BaMn2Al2 (No. 139) / r2SCAN / density of states within about 0.2 eV of the Fermi level: 0.948 states/eV per atom / shear modulus (Hill average): 26.78 GPa / Young's modulus (Hill average): 66.92 GPa / largest spin moment on one atom: 4.277 μB / Poisson's ratio (Hill average): 0.249 / longitudinal speed of sound in a polycrystal: 4.402 km/s
Sn2CuIn2 (No. 12) / PBEsol (remark: doubtful) / density of states within about 0.2 eV of the Fermi level: 0.378 states/eV per atom
La2CuIrAs2O2 (No. 115) / BLYP / density of states within about 0.2 eV of the Fermi level: 0.429 states/eV per atom
W2RuAg (No. 25), 4 GPa / BEEF-vdW / density of states within about 0.2 eV of the Fermi level: 0.777 states/eV per atom / mean Fermi velocity: 3.784 10⁵ m/s